Calculated properties

Formula & Space group & Functional & Long-wave birefringence by independent particles & Long-wave refractive index by independent particles \\
\hline
FeMoO₃ & P1̄ & r²SCAN+U with independent particles and r²SCAN+U's gap, at long wavelengths & 0.436 & 2.51 \\